First-principles data

Task: estimate the r2SCAN on r2SCAN+rVV10 geometries result for a substrate-free Hf0.5Zr0.5O2 film 6 cation layers thick, cut parallel to the (101) plane of the tetragonal P42/nmc crystal (hkl for a, b, c = 3.6, 3.6, 5.2 Å, Hf and Zr on alternating planes, no adsorbates, 2 Sm_Hf and 1 V_O in each 45 Å² surface cell, dopants in cation layer 1) (remark: not checked against measurements; the doped film is only metastable).
Answer: solution energy (taking up bixbyite Sm2O3 and giving off monoclinic HfO2) -1.027 eV per Sm and change on doping in the vacuum-level step (face near the dopants minus far face) -0.20 eV

Q: What does one-shot HSE06 on r2SCAN+rVV10 orbitals and geometries give for a free-standing (001) film of 6 cation layers cut from monoclinic (P21/c) ZrO2 (2×1 cell, bare, doped with 2 Sm for Zr and 1 O vacancy per 54 Å² cell, dopants in the middle layers) (remark: not checked against measurements; the doped film is only metastable; includes a rearrangement of a face)?
A: The solution energy (taking up bixbyite Sm2O3 and giving off monoclinic ZrO2) is 0.435 eV per Sm.